According to r²SCAN, PdPtAgZn (I4/mmm) has a volume of 15.1 Å^3/atom.